DFT results

DFT-r2SCAN gives the ZnCu2SiS3Se(010) surface (#8) (film thickness 3.7 Å) an E_vac − E_CBM of 3.52 eV.
DFT-PBEsol predicts that a neutral S vacancy (site 1 of 2) in SnPb3S2Se2 (#25) (pure-element reservoirs, 32-atom supercell) has a formation energy E_f of 2.02 eV.
HSE03 predicts that a (11-20) slab of ZnBeS2 (approx. thickness: 7 Å, orientation: {110} (parent cubic basis), substitution: O for outermost S) has a computed smallest valence-to-conduction band gap at the same k-point of 3.598 eV.
DFT-HSE06 gives a neutral S vacancy in shandite (Pb2Ni3S2) (pure-element reservoirs, 28-atom supercell) (remark: doubtful: it includes the strain energy of another functional's geometry) a formation energy E_f of 3.01 eV.
DFT-PBEsol predicts that a (001) slab of InPt3Rh (t_film ≈ 8 Å, surface ∥ parent {110}_tet, Cd replacing the outermost In) has a mean NN distance of 2.722 Å, a thickness between the outermost atoms of 6.394 Å and a nearest-neighbour distance from a substitution site to the rest of the slab of 2.877 Å.
DFT-HSE06 predicts that the Sc2SbTe(110) surface (#123) (film thickness 5.8 Å) has an electronic density of states near the Fermi level (within about 0.2 eV) of 0.466 states/eV per atom.
r2SCAN+SOC gives Ta5Cu (P-1) a computed E_g of 0.00 eV.
DFT-PBEsol gives Ga2PdLaSi (#44) a lowest zone-center optical phonon frequency (negative if imaginary) of 48.73 cm-1.